Simulation summary

the reactant complex of the gas-phase abstraction Rh(cod)Cp + F → Rh(cyclo[CH2CH2CHCHCH2CHCHCH])Cp + HF, doublet; cod: 1,5-cyclooctadiene / PW6B95-D3(BJ)//ωB97X-D3(BJ) (remark: not checked against measurements) / enthalpy at 298 K relative to the separated reactants: -204.3 kJ/mol
gas-phase ligand exchange Mo(CH2CHCH2)Cp(CO)2 + AlI3 → MoCpI(CO)2 + Al(CH2CHCH2)I2 / r2SCAN-D4//ωB97X-D3(BJ) (remark: not checked against measurements) / reaction enthalpy at 298 K: 123.7 kJ/mol
amorphous multicomponent oxide with In, Ga and Zn cations in a mole ratio of 1:3:6, Zn atom (bonded to 4 O; 2.65 Å from the defect) at interstitial H (charge -1; as a hydroxyl; nearest metals Zn at 2.6 Å, Zn at 2.7 Å, Zn at 2.9 Å, Ga at 3.0 Å and In at 3.2 Å) / LAK on r2SCAN geometries (remark: such values missed their lab check; a learned potential made the glass; it may ionize in a larger cell; metals trap two of the electrons, and in HSE06 such forms are almost never as stable as charge +1; the sign means little, as η is near 1) / quadrupole coupling C_Q of ⁶⁷Zn: 10.8 MHz
ZrSiO4 (I41/amd), Sn on Si's site / r2SCAN meta-GGA (remark: the spin is unsure) / unpaired electrons (charge +3): 1 / unpaired electrons (charge +2): 0.0 / unpaired electrons (charge 0): 0.0 / unpaired electrons (charge -2): 0.0